Computed values

Formula  Space group  Case  experiment  Method  Remark  Result
tetragonal silver cadmium aluminum telluride AgCd2AlTe4  I-42m  -  -  r²SCAN+rVV10  -  crystal density 5.58 g cm⁻³; E_hull (compound itself excluded from the hull) 1 meV per atom; atomisation energy per atom 2.91 eV atom⁻¹
clinopyroxene O3SiZn  -  NSP calculation  O3SiZn (monoclinic, C2/c): formation enthalpy -1262 kJ/mol (298 K)  r²SCAN+U+rVV10  -  formation energy -2.54 eV atom⁻¹
triclinic Ge3MoSe6  P-1  -  -  r²SCAN+rVV10  -  crystal density 5.11 g cm⁻³; E_hull (compound itself excluded from the hull) 24 meV per atom; atomisation energy per atom 3.83 eV atom⁻¹
Y3Rh2Sb3  R-3m  -  -  r2SCAN meta-GGA  -  magnetic moment per atom 0.00 μB/atom
orthorhombic niobium iron boride NbFeB2  Pnma  -  -  DFT (PBEsol)  -  site magnetic moment (max.) 1.16 μ_B; magnetic polarization J 0.00 T; absolute value of the spin polarization at EF 0.00 %; E(lowest non-FM order) − E(FM) -18 meV per magnetic atom
cubic chromium manganese germanide Cr2MnGe  Fm-3m  NSP calculation  -  r2SCAN meta-GGA  -  crystal density 8.24 g cm⁻³; atomisation energy per atom 3.10 eV atom⁻¹; N(EF) 1.751 per eV per atom
cubic Cs3Sb  -  (3 3 1) facet  -  r²SCAN+rVV10  perhaps lowered by a distortion  surface energy γ 0.28 J/m²
AgCrVO4  P1  -  -  r²SCAN+U  -  magnetic moment per atom 0.00 μB/atom
cubic Ca3Ge3O12V2  Ia-3d  -  -  HSE06 hybrid DFT  -  calculated band gap 3.25 eV
orthorhombic tantalum selenide Ta3Se4  Pnnm  -  -  r²SCAN+rVV10  -  formation energy -0.73 eV atom⁻¹
Ge3As2Se3  P21  -  -  r²SCAN+rVV10  -  crystal density 4.87 g cm⁻³; E_hull (compound itself excluded from the hull) 8 meV per atom; atomisation energy per atom 3.51 eV atom⁻¹
hexagonal GeS2  P6222  -  GeS2 (amorphous): bulk modulus 13.5 GPa  r²SCAN+rVV10  -  bulk modulus B0 19 GPa